beta-Ga2O3 in C2/m, K on Ga's site, charge +1, spin 3/2, on the Ga site with 4 O at a mean 1.84 Å, about C1 symmetry, nucleus: Ga with 6 O at 1.93 to 2.09 Å, 1.98 Å from the atom with the most spin
functional: PBEsol on HSE06 geometries
remark: a lower, rearranged state exists; the isotropic part lacks core polarization
isotropic hyperfine parameter a(⁶⁹Ga): -28.0 MHz
anisotropic part (A∥ − a_iso)/2 of the ⁶⁹Ga hyperfine interaction: 0.12 MHz

wurtzite GaN in P63mc, As on N's site next to Mn on Ga's site, charge -1, spin 5/2, about C3v symmetry, nucleus: Ga with 4 N at 1.96 to 1.98 Å, 5.66 Å from the atom with the most spin
functional: PBEsol on HSE06 geometries
remark: the isotropic part lacks core polarization
isotropic hyperfine parameter a(⁶⁹Ga): -1.30 MHz
anisotropic part (A∥ − a_iso)/2 of the ⁶⁹Ga hyperfine interaction: 0.27 MHz

2H-AlN, nitrogen vacancy adjacent to a gallium atom occupying an aluminum lattice site (V_{N}–Ga_{Al}), charge +2, spin 1/2, about Cs symmetry, nucleus: Ga with 3 N at 1.89 to 1.90 Å, part of the defect and with the most spin
functional: r²SCAN on HSE06 geometries
remark: the isotropic part lacks core polarization; in a test radical the isotropic part was over 25% off the all-electron value
isotropic hyperfine parameter a(⁶⁹Ga): 168 MHz
anisotropic part (A∥ − a_iso)/2 of the ⁶⁹Ga hyperfine interaction: 41.3 MHz

zinc-blende GaAs in F-43m, gallium vacancy adjacent to a silicon atom occupying a gallium lattice site (V_{Ga}–Si_{Ga}), charge -1, spin 1/2, about C1 symmetry, nucleus: Ga with 4 As at 2.46 to 2.49 Å, 5.87 Å from the atom with the most spin
functional: PBEsol on HSE06 geometries
remark: the isotropic part lacks core polarization
isotropic hyperfine parameter a(⁶⁹Ga): 40.0 MHz
anisotropic part (A∥ − a_iso)/2 of the ⁶⁹Ga hyperfine interaction: 7.63 MHz

zinc-blende GaP, gallium on the phosphorus site (Ga_{P}), charge 0, spin 1, about C3v symmetry, nucleus: Ga with 4 Ga at 2.35 to 2.50 Å, part of the defect and with the most spin
functional: PBEsol on HSE06 geometries
remark: the ground state is unsure; the isotropic part lacks core polarization
isotropic hyperfine parameter a(⁶⁹Ga): -22.0 MHz
anisotropic part (A∥ − a_iso)/2 of the ⁶⁹Ga hyperfine interaction: -37.6 MHz

zinc-blende Si0.5Ge0.5 in F-43m, hydrogen in an interstitial position adjacent to a gallium atom occupying a silicon lattice site (H_{i}–Ga_{Si}), an ordered alloy, charge -1, spin 1/2, about Cs symmetry, nucleus: Ga with 4 Ge at 2.40 to 2.41 Å, part of the defect, 4.36 Å from the atom with the most spin
functional: DD-PBE0 on HSE06 geometries
remark: this charge is never the stable one; probably depends on the cell's size; the isotropic part lacks core polarization
isotropic hyperfine parameter a(⁶⁹Ga): -2.69 MHz
anisotropic part (A∥ − a_iso)/2 of the ⁶⁹Ga hyperfine interaction: -0.57 MHz

monoclinic ZrO2 in P2_1/c, gallium atom occupying a zirconium lattice site (Ga_{Zr}), charge 0, spin 1/2, about C1 symmetry, nucleus: Ga with 6 O at 1.91 to 2.16 Å, part of the defect, 2.16 Å from the atom with the most spin
functional: DD-PBE0 on HSE06 geometries
remark: a lower, rearranged state exists; the isotropic part lacks core polarization
isotropic hyperfine parameter a(⁶⁹Ga): -40.7 MHz
anisotropic part (A∥ − a_iso)/2 of the ⁶⁹Ga hyperfine interaction: -0.70 MHz

periclase (MgO), titanium atom occupying a magnesium lattice site adjacent to a gallium atom occupying a magnesium lattice site (Ti_{Mg}–Ga_{Mg}), charge -1, spin 1, about C2v symmetry, nucleus: Ga with 6 O at 2.18 to 2.43 Å, part of the defect, 2.74 Å from the atom with the most spin
functional: HSE06
remark: the isotropic part lacks core polarization
isotropic hyperfine parameter a(⁶⁹Ga): -354 MHz
anisotropic part (A∥ − a_iso)/2 of the ⁶⁹Ga hyperfine interaction: 2.49 MHz

theta-Al2O3, magnesium atom occupying an aluminum lattice site adjacent to a gallium atom occupying an aluminum lattice site (Mg_{Al}–Ga_{Al}), charge 0, spin 1/2, on the Al site with 4 O at a mean 1.77 Å and the Al site with 6 O at a mean 1.93 Å, about C1 symmetry, nucleus: Ga with 4 O at 1.82 to 1.84 Å, part of the defect, 4.23 Å from the atom with the most spin
functional: PBEsol on HSE06 geometries
remark: HSE06, which gave the structure, may spread the hole too far; the isotropic part lacks core polarization
isotropic hyperfine parameter a(⁶⁹Ga): -7.85 MHz
anisotropic part (A∥ − a_iso)/2 of the ⁶⁹Ga hyperfine interaction: 0.24 MHz